Calculated properties

Eu2TeF2 (I4/mmm, #139) by r2SCAN+U => average spin moment ms per Eu site including the moments it induces 6.99 μB
Fe2As3 (R-3c, #167) by r²SCAN => average spin moment ms per Fe site including the moments it induces 1.55 μB
Rb2NaCrO4 (P21, #4) by r2SCAN+U => average spin moment ms per Cr site including the moments it induces 1 μB
Lu2CuO4 (I4/mmm, #139) by r²SCAN => average spin moment ms per Cu site including the moments it induces 0.58 μB
La3Sn (Pm-3m, #221) by r²SCAN => average spin moment ms per La site including the moments it induces 0.23 μB
HfCoPdZn (F-43m) by r²SCAN => average spin moment ms per Co site including the moments it induces 1.18 μB
Cs2SrEuBi2 (P-4m2, #115) by r2SCAN+U => average spin moment ms per Eu site including the moments it induces 6.94 μB
Na2CoGeO4 (Pc, #7) by r2SCAN+U => average spin moment ms per Co site including the moments it induces 3 μB
RhPt4 (R-3m, #166) by r²SCAN => average spin moment ms per Rh site including the moments it induces 1.12 μB
CaAg2CoF6 (P21/c, #14) by r2SCAN+U => average spin moment ms per Co site including the moments it induces 3 μB
Sr2Ag3RuO6 (C2/m, #12) by r²SCAN => average spin moment ms per Ru site including the moments it induces 3 μB
BaCoOsO6 (P312, #149) by r2SCAN+U => average spin moment ms per Os site including the moments it induces 1 μB
EuPd (Cmcm) by r2SCAN+U => average spin moment ms per Eu site including the moments it induces 7.08 μB
La3MnGaS7 (P63, #173) by r²SCAN => average spin moment ms per Mn site including the moments it induces 4.91 μB
jarosite-type NaV3(SO4)2(OH)6 by r2SCAN+U => average spin moment ms per V site including the moments it induces 2 μB
Fr2KAgF6 (Fm-3m, #225) by r²SCAN => average spin moment ms per Ag site including the moments it induces 2 μB
CaVTeO6 (P-31c, #163) by r²SCAN => average spin moment ms per V site including the moments it induces 1 μB
FrZnCrF6 (Imma) by r2SCAN+U => average spin moment ms per Cr site including the moments it induces 3 μB
PbFe(SeO4)2 (C2/m, #12) by r2SCAN+U => average spin moment ms per Fe site including the moments it induces 4 μB
rock salt manganese monoxide (Fm-3m, #225) by r²SCAN => average spin moment ms per Mn site including the moments it induces 4.89 μB
perovskite SrVO3 by r²SCAN => average spin moment ms per V site including the moments it induces 1 μB
VPdPt (Imm2, #44) by r²SCAN (remark: With all its spins parallel, the crystal lies 73 meV per spin above this order in r2SCAN, which is far less than in the model. So its spins don't follow the model, and none of these values can be relied on) => average spin moment ms per V site including the moments it induces 1.25 μB
Mg3MnO4 (Pm-3m) by r²SCAN => average spin moment ms per Mn site including the moments it induces 4.89 μB
MgFeCrO4 (P4122) by r²SCAN => average spin moment ms per Fe site including the moments it induces 4.89 μB, average spin moment ms per Cr site including the moments it induces 2.91 μB
Gd(TeO3)F (P21/m, #11) by r²SCAN => average spin moment ms per Gd site including the moments it induces 7 μB
Zr3Co2Al5 (P4/mbm, #127) by r²SCAN => average spin moment ms per Co site including the moments it induces 0.18 μB
Ra2CoMoO6 (Fm-3m) by r2SCAN+U => average spin moment ms per Co site including the moments it induces 3 μB
Ca4MnN4 (P-1, #2) by r²SCAN => average spin moment ms per Mn site including the moments it induces 3 μB
PbMnO3 (Pm-3m) by r²SCAN => average spin moment ms per Mn site including the moments it induces 3 μB
Ti3Sb (Pm-3m, #221) by r²SCAN => average spin moment ms per Ti site including the moments it induces 0.69 μB
BiNiV2O8 (P-3m1) by r2SCAN+U => average spin moment ms per Ni site including the moments it induces 3 μB
hexagonal gadolinium(III) chloride by r²SCAN => average spin moment ms per Gd site including the moments it induces 7 μB